DFT results

With r2SCAN, we obtain for ZrNi9Zn2 [R-3m, #166] an avg. Bader vol. (Zr) of 13.3 Å3, an avg. Bader vol. (Ni) of 11.9 Å3 and an avg. Bader vol. (Zn) of 12.4 Å3.